scandium niobate (C2/m), (001) in-plane biaxial strain of +0.8% by DFT (PBEsol) -> E(ε) − E(0) 1.882 meV/atom, ⟨σ∥⟩ (tension positive) 2.739 GPa
Cr2Co (Fd-3m), (111) in-plane biaxial strain of -1.5% by MEAM (force field) -> E(ε) − E(0) 13.27 meV/atom, ⟨σ∥⟩ (tension positive) -11.45 GPa